Calculated properties

formula & space group & functional & remark & result & experiment \\
\hline
GePtZr & F-43m & DFT-LDA & - & static dielectric constant 21 & - \\
ordered Ga0.75Al0.25Sb & P-4m2 & PET-OMAD-S (machine-learned potential) & - & shear modulus (Hill average) 26.92 GPa; Young's modulus (Hill average) 68.09 GPa; elastic constant C11 89.26 GPa; elastic constant C12 18.96 GPa; elastic constant C13 36.33 GPa; elastic constant C33 72.22 GPa & - \\
B1 table salt & - & GW (G₀W₀@PBE) & - & theoretical band gap 8.1 eV & band gap 9.1 eV \\
N4RuZr3 & I4/mmm & r2SCAN meta-GGA & without LO-TO splitting & highest zone-center phonon frequency 573 cm⁻¹ & - \\